With HSE12s, we obtain for PbSnSSe in P2_1/m a calculated bandgap energy of 0.9 eV.
Calculations on Hf3AuCu2Zn3 (10-10) in P-62m (12.0 Å film) with DFT-HSE06 (remark: doubtful: it includes the strain energy of another functional's geometry) yield a surface energy γ of 2.3 J m-2.
With DFT-HSE06, we obtain for the S_Se defect in NiCo2Se4 in I4_1/amd (1 in 16) (remark: doubtful: it includes the strain energy of another functional's geometry) a ΔE_sub of -0.1 eV.
With DFT-PBEsol, we obtain for NiCuZnAl in F-43m (remark: without LO-TO splitting) a top zone-centre optical mode of 299 1/cm.